Within GLLB-SC, 2H-ZnSe (under 2 GPa pressure) is found to have a harmonic average of the effective mass of holes over crystal directions of 0.342 mₑ. When ZnSe (phase not stated) at ambient pressure is measured, the hole mass is 0.6 m_e (300 K, zincblende and wurtzite not distinguished).